[HSE06 on r²SCAN geometries] a-InGaZnO4 cooled at a rate of 3 × 10¹² K/s, O atom (bonded to 2 In and 2 Zn at 2.09 to 2.13 Å), quenched, defect-free, sample ID 8 (remark: such values missed their lab check; a learned potential made the glass): ¹⁷O QCC (C_Q) = 3.90 MHz